Relaxed structures from a DFT study of these cases:
- the reaction Fe* + CH3COOH(g) → Fe(CH3COO)* + 0.5 H2(g) at the added Fe atom (originally bonded to 4 Fe) on Fe(110) with an adatom
- the reaction Fe(CH3COO)* → Fe(CH3COO)(g) at the added Fe atom (originally bonded to 4 Fe) on Fe(110) with an adatom
- the reaction Fe* + CH3COOH(g) → Fe(CH3COO)(g) + 0.5 H2(g) at the added Fe atom (originally bonded to 4 Fe) on Fe(110) with an adatom
- the etch reaction Fe(s) + CH3COOH(g) → Fe(CH3COO)(g) + 0.5 H2(g) of bulk Fe (Im-3m)
- the added Fe atom (originally bonded to 4 Fe) carrying 1 CH3COO on Fe(110) with an adatom

They can include metastable forms and reference structures, such as a clean host or a free molecule. Learned potentials proposed many of the starting structures, and made any amorphous part.

A slab (C2Fe76H3O2, net moment 213.1 μB), relaxed in r2SCAN+rVV10 with the first 25 atoms held:
83
Lattice="14.2745 0 0 7.1372 10.0936 0 0 0 25" pbc="T T F"
Fe 0 0 6
Fe 2.855 0 6
Fe 5.71 0 6
Fe 8.565 0 6
Fe 11.42 0 6
Fe 1.427 2.019 6
Fe 4.282 2.019 6
Fe 7.137 2.019 6
Fe 9.992 2.019 6
Fe 12.847 2.019 6
Fe 2.855 4.037 6
Fe 5.71 4.037 6
Fe 8.565 4.037 6
Fe 11.42 4.037 6
Fe 14.274 4.037 6
Fe 4.282 6.056 6
Fe 7.137 6.056 6
Fe 9.992 6.056 6
Fe 12.847 6.056 6
Fe 15.702 6.056 6
Fe 5.71 8.075 6
Fe 8.565 8.075 6
Fe 11.42 8.075 6
Fe 14.274 8.075 6
Fe 17.129 8.075 6
Fe 9.997 4.034 7.948
Fe 1.427 0.001 8.002
Fe 4.277 0.002 7.995
Fe 7.141 0.006 8.015
Fe 9.999 0.008 7.999
Fe 12.849 0.001 8.006
Fe 2.848 2.02 7.999
Fe 8.552 2.019 8.031
Fe 11.432 2.016 7.992
Fe 14.273 2.017 8.013
Fe 4.276 4.036 7.991
Fe 7.118 4.037 7.963
Fe 12.861 4.037 7.974
Fe 15.696 4.039 7.996
Fe 5.708 6.062 8.007
Fe 8.557 6.061 7.999
Fe 11.428 6.061 7.995
Fe 14.268 6.061 8.011
Fe 17.127 6.058 8
Fe 7.14 8.08 8.004
Fe 9.991 8.073 8.009
Fe 12.845 8.081 8.012
Fe 15.705 8.078 8.001
Fe 18.557 8.08 7.999
Fe 5.718 2.014 8.063
Fe 11.448 4.044 9.901
Fe 8.528 4.056 9.894
Fe 14.274 0.002 9.998
Fe 4.239 2.022 10.03
Fe 12.847 2.021 10.047
Fe 15.701 2.02 10.009
Fe 10.025 2.066 10.017
Fe 14.26 4.036 10.008
Fe 17.129 4.047 9.99
Fe 5.717 4.055 9.958
Fe 9.997 6.019 10.013
Fe 7.13 6.059 10.041
Fe 15.695 6.054 9.997
Fe 18.553 6.063 10.009
Fe 8.57 8.074 10.015
Fe 11.406 8.066 10.026
Fe 14.281 8.074 9.999
Fe 17.139 8.075 10.001
Fe 19.987 8.083 9.988
Fe 10 10.08 9.996
Fe 12.835 10.077 9.973
Fe 15.74 10.088 9.984
Fe 18.544 10.09 10.021
Fe 12.843 6.047 10.055
Fe 7.167 2.035 10.286
Fe 9.954 4.055 11.764
O 7.271 2.017 12.217
O 8.892 3.261 13.149
C 7.869 2.514 13.211
H 6.406 1.654 14.52
C 7.349 2.188 14.578
H 8.09 1.573 15.093
H 7.239 3.107 15.153

A slab (C2Fe76H3O2, net moment 213.1 μB), relaxed in r2SCAN+rVV10 with the first 25 atoms held:
83
Lattice="14.2745 0 0 7.1372 10.0936 0 0 0 25" pbc="T T F"
Fe 0 0 6
Fe 2.855 0 6
Fe 5.71 0 6
Fe 8.565 0 6
Fe 11.42 0 6
Fe 1.427 2.019 6
Fe 4.282 2.019 6
Fe 7.137 2.019 6
Fe 9.992 2.019 6
Fe 12.847 2.019 6
Fe 2.855 4.037 6
Fe 5.71 4.037 6
Fe 8.565 4.037 6
Fe 11.42 4.037 6
Fe 14.274 4.037 6
Fe 4.282 6.056 6
Fe 7.137 6.056 6
Fe 9.992 6.056 6
Fe 12.847 6.056 6
Fe 15.702 6.056 6
Fe 5.71 8.075 6
Fe 8.565 8.075 6
Fe 11.42 8.075 6
Fe 14.274 8.075 6
Fe 17.129 8.075 6
Fe 1.432 0.001 8.006
Fe 4.279 -0.001 8.007
Fe 2.856 2.02 8.002
Fe 5.699 2.017 7.991
Fe 8.556 2.017 8.011
Fe 11.433 2.016 7.997
Fe 14.281 2.017 8.002
Fe 4.279 4.044 7.995
Fe 7.117 4.041 7.966
Fe 9.997 4.03 7.953
Fe 12.863 4.039 7.975
Fe 15.703 4.041 7.998
Fe 5.714 6.067 8.014
Fe 8.561 6.06 7.998
Fe 11.423 6.06 7.999
Fe 14.269 6.062 8.015
Fe 17.125 6.058 8.002
Fe 7.147 8.08 8.004
Fe 9.993 8.073 8.012
Fe 12.84 8.08 8.002
Fe 15.698 8.08 8.001
Fe 18.555 8.08 8.001
Fe 14.279 10.093 8.016
Fe 19.988 10.092 8.005
Fe 9.989 0.007 8.051
Fe 11.444 4.047 9.92
Fe 8.539 4.057 9.895
Fe 0.001 0.001 10.001
Fe 4.287 2.025 10.003
Fe 12.875 2.039 10.022
Fe 15.704 2.024 10.004
Fe 7.078 2.06 10.004
Fe 10.034 2.07 10.017
Fe 2.857 4.035 9.994
Fe 5.712 4.065 10.005
Fe 14.267 4.053 10.008
Fe 9.993 6.028 10.021
Fe 15.701 6.059 10.012
Fe 18.546 6.067 10.006
Fe 5.724 8.067 9.986
Fe 8.579 8.079 10.022
Fe 11.41 8.076 10.021
Fe 14.264 8.064 9.99
Fe 17.118 8.071 9.963
Fe 9.993 10.092 10.012
Fe 12.853 10.09 9.997
Fe 18.631 10.083 10.049
Fe 8.492 0.005 10.112
Fe 7.146 6.058 10.057
Fe 12.832 6.051 10.054
O 9.572 0.897 11.66
Fe 9.956 4.079 11.779
C 9.427 1.408 12.84
O 9.665 2.615 13.071
H 7.866 0.331 13.74
C 8.932 0.507 13.917
H 16.567 9.633 13.855
H 9.066 0.96 14.894

A slab (C2Fe76H3O2, net moment 213.1 μB), relaxed in r2SCAN+rVV10 with the first 25 atoms held:
83
Lattice="14.2745 0 0 7.1372 10.0936 0 0 0 25" pbc="T T F"
Fe 0 0 6
Fe 2.855 0 6
Fe 5.71 0 6
Fe 8.565 0 6
Fe 11.42 0 6
Fe 1.427 2.019 6
Fe 4.282 2.019 6
Fe 7.137 2.019 6
Fe 9.992 2.019 6
Fe 12.847 2.019 6
Fe 2.855 4.037 6
Fe 5.71 4.037 6
Fe 8.565 4.037 6
Fe 11.42 4.037 6
Fe 14.274 4.037 6
Fe 4.282 6.056 6
Fe 7.137 6.056 6
Fe 9.992 6.056 6
Fe 12.847 6.056 6
Fe 15.702 6.056 6
Fe 5.71 8.075 6
Fe 8.565 8.075 6
Fe 11.42 8.075 6
Fe 14.274 8.075 6
Fe 17.129 8.075 6
Fe 9.99 4.046 7.947
Fe 7.141 0 8.012
Fe 9.991 0 8.008
Fe 2.86 2.018 8.001
Fe 5.713 2.014 8.01
Fe 8.56 2.018 7.995
Fe 11.424 2.014 7.999
Fe 14.276 2.014 8.007
Fe 4.289 4.039 7.996
Fe 7.122 4.035 7.973
Fe 12.863 4.037 7.965
Fe 15.71 4.039 7.992
Fe 5.715 6.061 8.014
Fe 8.548 6.059 7.993
Fe 11.437 6.058 8.03
Fe 17.137 6.058 7.998
Fe 7.137 8.078 8.007
Fe 9.983 8.064 7.999
Fe 12.846 8.071 8.014
Fe 15.703 8.072 7.995
Fe 18.558 8.076 8.001
Fe 8.566 10.091 8
Fe 11.416 10.087 8
Fe 19.983 10.092 8.003
Fe 14.264 6.057 8.065
Fe 8.537 4.034 9.899
Fe 11.454 4.017 9.894
Fe 2.848 0 10.003
Fe 5.703 0.001 9.996
Fe 8.58 0.007 10.025
Fe 11.413 0.003 10.012
Fe 1.43 2.011 10.006
Fe 4.29 2.023 10
Fe 12.854 2.015 10.037
Fe 9.983 2.058 10.02
Fe 2.856 4.027 9.989
Fe 5.729 4.041 10.01
Fe 14.267 4.018 9.96
Fe 9.959 6.012 10.014
Fe 4.285 6.056 10.008
Fe 15.747 6.052 10.034
Fe 8.578 8.08 10.02
Fe 11.381 8.082 9.982
Fe 14.281 8.092 9.976
Fe 17.121 8.089 9.992
Fe 19.981 8.076 9.996
Fe 7.135 10.086 9.989
Fe 7.143 2.028 10.051
Fe 7.138 6.058 10.051
Fe 12.811 6.037 10.28
Fe 10.031 4.035 11.765
O 12.738 6.043 12.213
O 11.11 4.809 13.148
C 12.142 5.544 13.208
H 13.54 6.503 14.521
C 12.687 5.834 14.574
H 12.976 4.893 15.043
H 11.898 6.269 15.189

A slab (C2Fe76H3O2, net moment 213.1 μB), relaxed in r2SCAN+rVV10 with the first 25 atoms held:
83
Lattice="14.2745 0 0 7.1372 10.0936 0 0 0 25" pbc="T T F"
Fe 0 0 6
Fe 2.855 0 6
Fe 5.71 0 6
Fe 8.565 0 6
Fe 11.42 0 6
Fe 1.427 2.019 6
Fe 4.282 2.019 6
Fe 7.137 2.019 6
Fe 9.992 2.019 6
Fe 12.847 2.019 6
Fe 2.855 4.037 6
Fe 5.71 4.037 6
Fe 8.565 4.037 6
Fe 11.42 4.037 6
Fe 14.274 4.037 6
Fe 4.282 6.056 6
Fe 7.137 6.056 6
Fe 9.992 6.056 6
Fe 12.847 6.056 6
Fe 15.702 6.056 6
Fe 5.71 8.075 6
Fe 8.565 8.075 6
Fe 11.42 8.075 6
Fe 14.274 8.075 6
Fe 17.129 8.075 6
Fe 1.431 0.001 8.006
Fe 7.14 0.001 8.015
Fe 9.992 0.005 8.048
Fe 2.856 2.018 8.003
Fe 5.697 2.018 7.99
Fe 8.558 2.017 8.009
Fe 11.434 2.017 7.996
Fe 14.28 2.018 8.002
Fe 4.277 4.045 7.995
Fe 7.118 4.039 7.965
Fe 9.997 4.031 7.954
Fe 12.861 4.041 7.974
Fe 15.704 4.039 7.997
Fe 5.715 6.064 8.013
Fe 8.561 6.059 7.997
Fe 11.423 6.061 7.999
Fe 14.271 6.061 8.016
Fe 17.123 6.059 8.002
Fe 7.147 8.08 8.004
Fe 9.991 8.075 8.012
Fe 12.842 8.079 8.003
Fe 15.695 8.082 8.001
Fe 18.557 8.077 8
Fe 11.418 10.092 8.008
Fe 19.988 10.091 8.005
Fe 11.445 4.047 9.92
Fe 8.54 4.055 9.894
Fe 0.001 0 10.001
Fe 4.287 2.025 10.005
Fe 12.875 2.04 10.024
Fe 15.701 2.024 10.004
Fe 7.08 2.059 10.002
Fe 10.035 2.07 10.013
Fe 2.856 4.034 9.996
Fe 5.712 4.064 10.004
Fe 14.266 4.053 10.006
Fe 9.994 6.026 10.022
Fe 15.703 6.059 10.013
Fe 18.548 6.065 10.004
Fe 5.722 8.066 9.986
Fe 8.577 8.079 10.023
Fe 11.408 8.077 10.021
Fe 14.263 8.065 9.992
Fe 17.117 8.07 9.961
Fe 9.993 10.093 10.011
Fe 12.855 10.091 10
Fe 8.495 0.006 10.106
Fe 7.148 6.057 10.054
Fe 12.833 6.052 10.055
Fe 18.632 10.083 10.051
O 9.585 0.886 11.653
Fe 9.956 4.07 11.777
C 9.436 1.396 12.834
O 9.669 2.603 13.067
H 7.888 0.275 13.706
C 8.942 0.49 13.908
H 16.611 9.633 13.868
H 9.038 0.955 14.884
